Computed values

compound, symmetry, case, method, average outward movement of the atoms coordinating the defect site [Å], largest displacement of a host atom [Å]
rhombohedral sodium bromide, No. 166, "neutral Na vacancy (V_Na), +1.5% biaxial strain in the (111) plane, 32-atom supercell", PBE, 0.117, 0.118
rhombohedral lithium gallium telluride, No. 160, "neutral Te vacancy (V_Te) (next to 1 Ga and 3 Li), simulation box of 28 atoms", PBEsol, -0.372, 0.599
trigonal TaWMo2Se8, No. 156, "neutral Se vacancy (V_Se) (site 6 of 8), simulation box of 36 atoms", PBE+D3(BJ), 0.007, 0.081
triclinic silicon, No. 2, "neutral vacancy (V_Si) (site 3 of 4), simulation box of 32 atoms", PBEsol, -0.381, 0.612
orthorhombic Hg4STe3, No. 25, "neutral Te antisite on the S site (Te_S), simulation box of 32 atoms", PBEsol, 0.209, 0.231
orthorhombic antimony(III) telluride, No. 62, "neutral Sb vacancy (V_Sb) (6-fold site), simulation box of 40 atoms", PBE+D3(BJ), -0.242, 1.288
rhombohedral MgZnO2, No. 166, "neutral Zn vacancy (V_Zn), simulation box of 28 atoms", r2SCAN, 0.136, 0.139
α-Mn-type Re24Ti5, -, "neutral Re antisite on the Ti site (Re_Ti) (next to 12 Re and 4 Ti), simulation box of 29 atoms", PBEsol, -0.012, 0.072
HgZnS2, P3m1, "neutral Zn vacancy (site 3 of 3), 36-atom cell", PBE, 0.045, 0.214
NbMoSSe3, P3m1, "neutral Mo-on-Se antisite (site 3 of 3), 24-atom cell", rev-vdW-DF2, -0.003, 0.296
cubic Ga3AlN4, No. 215, "neutral Al vacancy (V_Al), simulation box of 32 atoms", PBEsol, 0.227, 0.227
orthorhombic TiMo2ReS8, No. 25, "neutral Ti antisite on the Mo site (Ti_Mo) (site 1 of 2), simulation box of 24 atoms", PBE+D3(BJ), -0.005, 0.019
orthorhombic CrTiHfN3, No. 44, "neutral Cr vacancy (V_Cr), simulation box of 30 atoms", PBE, 0.111, 0.144
rhombohedral GeSb2S2Te2, No. 160, "neutral S vacancy (V_S) (6-fold site), simulation box of 28 atoms", rVV10, -0.072, 0.291
trigonal Pt2Si3C3Sn2, No. 156, "neutral C vacancy (V_C) (next to 3 Si), simulation box of 40 atoms", PBEsol, 0.112, 0.548
monoclinic In5P2As3, No. 8, "neutral In antisite on the As site (In_As) (site 3 of 3), simulation box of 30 atoms", PBEsol, 0.115, 0.236
orthorhombic InAlPSb, No. 25, "neutral Al antisite on the In site (Al_In), simulation box of 32 atoms", PBE, -0.143, 0.147
rhombohedral CoFe, No. 166, "neutral Fe vacancy (V_Fe), simulation box of 32 atoms", PBE, -0.054, 0.065
C15b MgCu4Sn, -, "neutral Sn antisite on the Cu site (Sn_Cu), simulation box of 24 atoms", PBEsol, 0.069, 0.156
tetragonal titanium mononitride, No. 139, "neutral Ti vacancy (V_Ti), -4.5% biaxial strain in the (001) plane, 32-atom supercell", LDA, 0.009, 0.069
HfTiSe2Te2, P3m1, "neutral Ti-on-Hf antisite, 24-atom cell", r2SCAN+D3(BJ), -0.062, 0.075
rhombohedral In4PAs3, No. 160, "neutral P vacancy (V_P), simulation box of 32 atoms", PBEsol, -0.147, 0.600
trigonal Hf2ZrC3, No. 164, "neutral Zr vacancy (V_Zr), simulation box of 24 atoms", r2SCAN, 0.102, 0.104
trigonal Mo2SSe3, No. 156, "neutral S antisite on the Se site (S_Se) (site 1 of 3), simulation box of 24 atoms", PBE+D3(BJ), -0.023, 0.023